We ran Meep, on r²SCAN on Cr₃MnAl₂ (P4mm, #99) and found that its wire-grid PER at 248 nm is 27.8 dB and its transmittance of the wire-grid polariser at a wavelength of 248 nm is 47 %.
When CaRuO₄ (Pbcn, #60) is calculated with Meep, on r²SCAN with the gap of HSE06, the wire-grid PER at 248 nm is 26.5 dB and the transmittance of the wire-grid polariser at a wavelength of 248 nm is 46 %.
When CuMgO₂ (Cmme, #67) is calculated with Meep, on r²SCAN with the gap of HSE06, the wire-grid PER at 248 nm is 7.2 dB and the transmittance of the wire-grid polariser at a wavelength of 248 nm is 30 %.
We ran Meep, on r²SCAN on SnTaS₂ (P6₃/mmc, #194) and found that its wire-grid PER at 248 nm is 53.6 dB and its transmittance of the wire-grid polariser at a wavelength of 248 nm is 42 %.
When Sc₄HfN₄ (I4/m, #87) is calculated with Meep, on r²SCAN, the wire-grid PER at 248 nm is 24.2 dB and the transmittance of the wire-grid polariser at a wavelength of 248 nm is 48 %.
We ran Meep, on r²SCAN on AgHg₁₂ (Im-3, #204) and found that its wire-grid PER at 248 nm is 9.5 dB and its transmittance of the wire-grid polariser at a wavelength of 248 nm is 37 %.
We ran Meep, on r²SCAN on hexagonal FeSn and found that its wire-grid PER at 248 nm is 35.8 dB and its transmittance of the wire-grid polariser at a wavelength of 248 nm is 44 %.
We ran Meep, on r²SCAN on In₇Pb₂ (P-31m, #162) and found that its wire-grid PER at 248 nm is 14.0 dB and its transmittance of the wire-grid polariser at a wavelength of 248 nm is 50 %.
We ran Meep, on r²SCAN+U with the gap of HSE06 on Li₂NiW₂O₈ (P-1, #2) and found that its wire-grid PER at 248 nm is 6.7 dB and its transmittance of the wire-grid polariser at a wavelength of 248 nm is 77 %.
We ran Meep, on r²SCAN on In₅Ge (Cmmm, #65) and found that its wire-grid PER at 248 nm is 14.5 dB and its transmittance of the wire-grid polariser at a wavelength of 248 nm is 51 %.
We ran Meep, on r²SCAN on Ba₅Pt₂Au₂ (Cmce, #64) and found that its wire-grid PER at 248 nm is 18.7 dB and its transmittance of the wire-grid polariser at a wavelength of 248 nm is 42 %.
We ran Meep, on r²SCAN with the gap of HSE06 on Sr₄Fe₄O₁₁ (Cmmm, #65) and found that its wire-grid PER at 248 nm is 19.3 dB and its transmittance of the wire-grid polariser at a wavelength of 248 nm is 42 %.
We ran Meep, on r²SCAN on CaMn₂Al₁₀ (Fmmm, #69) and found that its wire-grid PER at 248 nm is 23.4 dB and its transmittance of the wire-grid polariser at a wavelength of 248 nm is 57 %.
We ran Meep, on r²SCAN+U with the gap of HSE06 on CuFe₂Nb₃O₁₂ (P-1, #2) and found that its wire-grid PER at 248 nm is 12.7 dB and its transmittance of the wire-grid polariser at a wavelength of 248 nm is 63 %.
We ran Meep, on r²SCAN+rVV10 on ScGeTe₄ (Cmc2₁, #36) and found that its wire-grid PER at 248 nm is 29.1 dB and its transmittance of the wire-grid polariser at a wavelength of 248 nm is 47 %.
We ran Meep, on r²SCAN on Sc₈As₄S₃ (C2/m, #12) and found that its wire-grid PER at 248 nm is 30.3 dB and its transmittance of the wire-grid polariser at a wavelength of 248 nm is 44 %.
We ran an index that was given by hand on Ca₃SnTe₄ (R-3m, #166) (gap: HSE06, wavelength: 248, period: 100, width: 30, height: 150) (remark: with an index that was given by hand) and found that its wire-grid PER at 248 nm is 39.2 dB, its transmittance of the wire-grid polariser at a wavelength of 248 nm is 43 %, its refractive index n of the film at 248 nm is 2.55 and its optical constant k of the film at 248 nm is 1.87.
We ran Meep, on r²SCAN with the gap of HSE06 on Aurivillius-phase SrBi₂Ta₂O₉ (Cmc2₁, #36) and found that its wire-grid PER at 248 nm is 6.3 dB and its transmittance of the wire-grid polariser at a wavelength of 248 nm is 78 %.
We ran Meep, on r²SCAN on SrCuBi (P6₃/mmc, #194) and found that its wire-grid PER at 248 nm is 25.0 dB and its transmittance of the wire-grid polariser at a wavelength of 248 nm is 44 %.
When Sc₂Mg₃ (I4/mmm, #139) is calculated with Meep, on r²SCAN+rVV10, the wire-grid PER at 248 nm is 21.7 dB and the transmittance of the wire-grid polariser at a wavelength of 248 nm is 47 %.
We ran Meep, on r²SCAN with the gap of HSE06 on GeV2O7 (Pa-3) and found that its wire-grid PER at 248 nm is 20.7 dB and its transmittance of the wire-grid polariser at a wavelength of 248 nm is 52 %.
We ran Meep, on r²SCAN on 1T-SiTe₂ (P-3m1, #164) and found that its wire-grid PER at 248 nm is 30.4 dB and its transmittance of the wire-grid polariser at a wavelength of 248 nm is 52 %.
When GdWO₄Br (P-1, #2) is calculated with Meep, on r²SCAN+U with the gap of HSE06, the wire-grid PER at 248 nm is 3.2 dB and the transmittance of the wire-grid polariser at a wavelength of 248 nm is 89 %.
We ran Meep, on r²SCAN on Ba8Sb10O27 (R-3) and found that its wire-grid PER at 248 nm is 14.5 dB and its transmittance of the wire-grid polariser at a wavelength of 248 nm is 58 %.